DFT results

- CaAg8Bi3 in P3m1: r2SCAN volume 21.7 Å³/atom